First-principles data

When Ca4GdO(BO3)3 [Cm] is calculated with revPBE+D3 (remark: in its own antiferromagnetic order), the magnetic moment per atom is 0.0 μ_B/atom.